Calculated properties

When Nb self-diffusion in bulk bcc Nb is calculated with r²SCAN (remark: this method missed its lab check), the migration barrier of the Nb vacancy is 0.42 eV and the migration barrier of the Nb self-interstitial is 0.22 eV.